{"formula": "MgIr₂Si", "sg": "Cmcm", "xc": "DFT-r2SCAN", "minimum iridium–silicon bond distance d_min [Å]": 2.42, "minimum magnesium–iridium bond distance d_min [Å]": 2.77}
{"formula": "Tl₃TeCl", "sg": "C2/m", "xc": "r2SCAN+rVV10", "minimum thallium–chlorine bond distance d_min [Å]": 3.03, "minimum thallium–tellurium bond distance d_min [Å]": 3.13}
{"formula": "BaCa₂Al₂Ge₂", "sg": "Immm", "xc": "DFT-r2SCAN", "minimum aluminum–germanium bond distance d_min [Å]": 2.55, "minimum calcium–germanium bond distance d_min [Å]": 3.07, "minimum barium–aluminum bond distance d_min [Å]": 3.48}
{"formula": "Sr₂Pt₇GaP₃", "sg": "I4̄m2", "xc": "DFT-r2SCAN", "minimum platinum–phosphorus bond distance d_min [Å]": 2.35, "minimum platinum–gallium bond distance d_min [Å]": 2.79, "first-neighbor distance r(Pt–Pt) [Å]": 2.79, "minimum strontium–phosphorus bond distance d_min [Å]": 3.08}
{"formula": "TiIr₇", "sg": "Fm3̄m", "xc": "DFT-r2SCAN", "first-neighbor distance r(Ir–Ir) [Å]": 2.72, "minimum titanium–iridium bond distance d_min [Å]": 2.72}
{"formula": "NaMg₂(SO₃)₂(OH)·H₂O", "sg": "P1̄", "xc": "r2SCAN+rVV10", "minimum hydrogen–oxygen bond distance d_min [Å]": 0.97, "minimum sulfur–oxygen bond distance d_min [Å]": 1.51, "minimum magnesium–oxygen bond distance d_min [Å]": 2.02, "minimum sodium–oxygen bond distance d_min [Å]": 2.36}
{"formula": "Ca₈As₅S", "sg": "I4̄", "xc": "r2SCAN+rVV10", "minimum calcium–sulfur bond distance d_min [Å]": 2.89, "minimum calcium–arsenic bond distance d_min [Å]": 2.92}
{"formula": "Sc₃VRu₄", "sg": "P4/mmm", "xc": "DFT-r2SCAN", "minimum vanadium–ruthenium bond distance d_min [Å]": 2.62, "minimum scandium–ruthenium bond distance d_min [Å]": 2.71}
{"formula": "VMn₆Al₅", "sg": "Immm", "xc": "DFT-r2SCAN", "minimum manganese–aluminum bond distance d_min [Å]": 2.60, "minimum vanadium–manganese bond distance d_min [Å]": 2.62}
{"formula": "ThCo9Si2", "sg": "I41/amd", "xc": "DFT-r2SCAN", "first-neighbor distance r(Co–Co) [Å]": 2.34, "minimum cobalt–silicon bond distance d_min [Å]": 2.36, "minimum thorium–cobalt bond distance d_min [Å]": 3.05}
{"formula": "Cs₄CdU₃O₁₂", "sg": "Im3̄m", "xc": "DFT-r2SCAN", "minimum uranium–oxygen bond distance d_min [Å]": 1.95, "minimum cadmium–oxygen bond distance d_min [Å]": 2.44, "minimum cesium–oxygen bond distance d_min [Å]": 3.11}
{"formula": "KIr4O8", "sg": "I4/m", "xc": "DFT-r2SCAN", "minimum iridium–oxygen bond distance d_min [Å]": 1.95, "minimum potassium–oxygen bond distance d_min [Å]": 2.97}
{"formula": "RbAlVF₆", "sg": "Imma", "xc": "r2SCAN+U", "minimum aluminum–fluorine bond distance d_min [Å]": 1.79, "minimum vanadium–fluorine bond distance d_min [Å]": 2.06, "minimum rubidium–fluorine bond distance d_min [Å]": 2.88}
{"formula": "Ti4VMn5", "sg": "P4/mmm", "xc": "DFT-r2SCAN", "minimum vanadium–manganese bond distance d_min [Å]": 2.56, "minimum titanium–manganese bond distance d_min [Å]": 2.58}
{"formula": "LiLuCu₂F₈", "sg": "I422", "xc": "r2SCAN+U", "minimum copper–fluorine bond distance d_min [Å]": 1.90, "minimum lutetium–fluorine bond distance d_min [Å]": 2.23, "minimum lithium–fluorine bond distance d_min [Å]": 2.28}
{"formula": "C40 vanadium digermanide", "xc": "DFT-r2SCAN", "first-neighbor distance r(Ge–Ge) [Å]": 2.59, "minimum vanadium–germanium bond distance d_min [Å]": 2.59}
{"formula": "MgVO₂", "sg": "R3̄m", "xc": "r2SCAN+U", "minimum magnesium–oxygen bond distance d_min [Å]": 2.09, "minimum vanadium–oxygen bond distance d_min [Å]": 2.17}
{"formula": "La3Mg7Rh4", "sg": "C2/m", "xc": "DFT-r2SCAN", "minimum magnesium–rhodium bond distance d_min [Å]": 2.67, "minimum lanthanum–rhodium bond distance d_min [Å]": 2.90}
{"formula": "CoPtSe4", "sg": "C2/m", "xc": "r2SCAN+rVV10", "minimum cobalt–selenium bond distance d_min [Å]": 2.37, "minimum platinum–selenium bond distance d_min [Å]": 2.49}
{"formula": "Ni2CuGa", "sg": "Pmmn", "xc": "DFT-r2SCAN", "minimum nickel–copper bond distance d_min [Å]": 2.46, "minimum nickel–gallium bond distance d_min [Å]": 2.46}
{"formula": "Ba₂AsAt", "sg": "R3̄m", "xc": "r2SCAN+rVV10", "minimum barium–arsenic bond distance d_min [Å]": 3.26, "minimum barium–astatine bond distance d_min [Å]": 3.76}
{"formula": "Sr₆P₂NBr₃", "sg": "C2/m", "xc": "r2SCAN+rVV10", "minimum strontium–nitrogen bond distance d_min [Å]": 2.68, "minimum strontium–phosphorus bond distance d_min [Å]": 2.96, "minimum strontium–bromine bond distance d_min [Å]": 3.23}
{"formula": "RbSrAs", "sg": "P4/nmm", "xc": "r2SCAN+rVV10", "minimum strontium–arsenic bond distance d_min [Å]": 3.11, "minimum rubidium–arsenic bond distance d_min [Å]": 3.40}
{"formula": "Ca₂NiNbO₆", "sg": "P2₁/m", "xc": "r2SCAN+U", "minimum niobium–oxygen bond distance d_min [Å]": 1.96, "minimum nickel–oxygen bond distance d_min [Å]": 1.98, "minimum calcium–oxygen bond distance d_min [Å]": 2.31}